Calculated properties

Q: What does optB88-vdW//rev-vdW-DF2 give for AlH₂(CH₃) surface species on a RuAl(100) slab with aluminum termination (remark: the same calculation in rev-vdW-DF2 missed its lab check on binding energies)?
A: The Gibbs adsorption energy within the harmonic approximation at 200 °C and 10 Pa is -1.01 eV, the Gibbs adsorption energy within the harmonic approximation at 300 °C and 10 Pa is -0.74 eV and the Gibbs adsorption energy within the harmonic approximation at 400 °C and 10 Pa is -0.47 eV.

Task: estimate the optB88-vdW//rev-vdW-DF2 result for SiClF₃ surface species on a NbSi₂(101̄2) slab with silicon termination (remark: the same calculation in rev-vdW-DF2 missed its lab check on binding energies).
Answer: Gibbs adsorption energy within the harmonic approximation at 200 °C and 10 Pa 0.80 eV, Gibbs adsorption energy within the harmonic approximation at 300 °C and 10 Pa 1.02 eV and Gibbs adsorption energy within the harmonic approximation at 400 °C and 10 Pa 1.25 eV